Calculated properties

[r2SCAN] a Ga dangling bond (backed by three N) with added NH2 near the interface of SiO2 on the polar faces of Al0.25Ga0.75N, 0.6 Å into the Al0.25Ga0.75N from interface 1, the metal face, (0001), of Al0.25Ga0.75N against SiO2 (remark: one site in one model; shallow levels aren't counted; a lower structure may be missing; the passivant also bonds to other atoms; its depth differs with its charge): stable charge with the Fermi level at the VBM of Al0.25Ga0.75N = 2 e, stable charge with the Fermi level at the CBM of Al0.25Ga0.75N = 0.00 e